Calculated properties

A loss peak (mostly the Si-H stretch of SiH bonded to three Si) in the infrared difference spectrum (after less before, reacting groups only, field normal to the surface, 20 cm-1 line width) of the step Cl* + H* → HCl(g) (at two bonded surface atoms (Si-Cl and Si-H)) on H/Si(110) (H-capped everywhere but the reacting site) (cell area 1.3 nm²) was studied in r²SCAN+rVV10 (remark: not checked against measurements; this method's intensities are noisy on Si and Ge, and weak ones by twofold or more; the product may have lower forms), where its infrared intensity lost (per cell, as that of one line of the same height) equals 13 km/mol.
A loss peak (mostly the O-H stretch of hydrogen-bonded OH bonded to two Al and Hf; the lower in wavenumber of 2 such) in the infrared difference spectrum (after less before, reacting groups only, field normal to the surface, 20 cm-1 line width) of the step O-HfCl3* + H2O → O-HfCl2(OH)* + HCl (earlier: HfCl4 binds at O-H and loses Cl as HCl) on hydroxylated α-Al2O3(0001), with 15.3 bridging OH per nm² (1.4 nm² cell) was studied in r²SCAN+rVV10 (remark: not checked against measurements; the product may have lower forms), where its infrared intensity lost (per cell, as that of one line of the same height) equals 2.6 km/mol.
A loss peak (mostly the scissor of NH2 bonded to Si; the lower in wavenumber of 2 such) in the infrared difference spectrum (after less before, reacting groups only, field normal to the surface, 20 cm-1 line width) of the step N-H* + Hf(NEtMe)4 → N-Hf(NEtMe)3* + HNEtMe on (101) facet of SiO₂ (α-cristobalite) terminated by NH₂ at an areal density of 4.9 nm⁻² (cell area 1.6 nm²) was studied in r²SCAN+rVV10 (remark: not checked against measurements; one of several forms of this termination; the product may have lower forms), where its infrared intensity lost (per cell, as that of one line of the same height) equals 53 km/mol.
A loss peak (mostly the O-H stretch of hydrogen-bonded OH bonded to two Hf) in the infrared difference spectrum (after less before, reacting groups only, field normal to the surface, 20 cm-1 line width) of the step OH* + CF3COOH → O2CCF3* + H2O on hydroxylated (1̄11)-oriented monoclinic HfO₂ surface with 2.3 × 10¹⁴ terminal and 2.3 × 10¹⁴ bridging OH per cm² (cell area 1.3 nm²) was studied in r²SCAN+rVV10 (remark: not checked against measurements; the product may have lower forms), where its infrared intensity lost (per cell, as that of one line of the same height) equals 38 km/mol.
Within r²SCAN+rVV10, a loss peak (mostly the scissor of NH2 bonded to Si) in the infrared difference spectrum (after less before, reacting groups only, field normal to the surface, 20 cm-1 line width) of the step N-MoCl4* + NH3 → N-MoCl3(NH2)* + HCl (earlier: MoCl5 binds at N-H and loses Cl as HCl; one surface proton had also moved) on β-Si3N4(0001) with 6.0 NH2 and 6.0 NH per nm² (1.5 nm² cell) (remark: not checked against measurements; the product may have lower forms) is found to have an infrared intensity lost (per cell, as that of one line of the same height) of 7.3 km/mol.